{"formula": "Cr1 Mg1 Pd14", "sg": "P4/mmm, no. 123", "xc": "r²SCAN", "site-resolved magnetic moment (Cr) [μB]": 3.29}
{"formula": "C8H12CuN18O6", "sg": "P-1, no. 2", "xc": "r2SCAN+rVV10", "site-resolved magnetic moment (Cu) [μB]": 0.68}
{"formula": "Ag1 Mn1 Rb2 S4", "sg": "Fddd, no. 70", "xc": "r2SCAN+rVV10", "site-resolved magnetic moment (Mn) [μB]": 2.06, "site-resolved magnetic moment (S) [μB]": -0.04}
{"formula": "NbMnPt6", "sg": "P4/mmm", "xc": "r²SCAN", "site-resolved magnetic moment (Nb) [μB]": 0.05, "site-resolved magnetic moment (Mn) [μB]": 4.25}
{"formula": "Cr1 Hf6 Sb2", "sg": "P-62m, no. 189", "xc": "r²SCAN", "site-resolved magnetic moment (Cr) [μB]": 2.36}
{"formula": "Co3 Fe1 La4 O12", "sg": "P-1, no. 2", "xc": "r2SCAN+U", "site-resolved magnetic moment (Fe) [μB]": 3.90}
{"formula": "V(PO4)F", "sg": "P-1", "xc": "r2SCAN+U", "site-resolved magnetic moment (F) [μB]": -0.04}
{"formula": "Co2 Ge7 La3", "sg": "Cmmm, no. 65", "xc": "r²SCAN", "site-resolved magnetic moment (Co) [μB]": 0.54}